DFT results

With rev-vdW-DF2, we obtain for Bi2O3 (R-3c) a formation energy from the elements of -1.3 eV atom⁻¹. In the lab, Bi2O3 (monoclinic, P21/c) shows a formation enthalpy of -574 kJ/mol (298 K).
Calculations on orthorhombic InSiS3 (Fdd2) (without spin polarization) with r²SCAN yield a theoretical density of 3.70 g/cm3 and a cohesive energy Ec of 3.83 eV atom⁻¹.
With r²SCAN, we obtain for orthorhombic Yb2SiO4 (Fddd) a magnetic moment per atom of 0.0 μB/atom.
Calculations on trigonal ScCuS2 (P3m1) with r2SCAN+rVV10 yield a formation energy from the elements of -1.5 eV atom⁻¹.
Calculations on rhombohedral OsLi6RbO6 (R-3m) with r²SCAN yield a magnetic moment per atom of 0.0 μB/atom.
With r²SCAN, we obtain for monoclinic WNbCr2O8 (P2) a max. atomic moment of 2.57 μB, a spontaneous magnetization of 0.64 T, an abs((N_↑ − N_↓)/(N_↑ + N_↓)) at EF of 100 % and an energy of the lowest non-ferromagnetic order relative to the ferromagnetic state of 23 meV per magnetic atom.
Calculations on zinc-blende CdTe (F-43m) with r²SCAN yield a theoretical density of 5.66 g/cm3, an energy above the lowest-energy combination of other phases of -336 meV/atom and a cohesive energy Ec of 2.24 eV atom⁻¹. In the lab, it shows a density of 5.86 g/cm³ (300 K) and a cohesive energy of 99 kcal/mol, or 2.15 eV per atom.
With PBE, we obtain for BaCrS2 (P4/nmm) a formation energy from the elements of -1.3 eV atom⁻¹.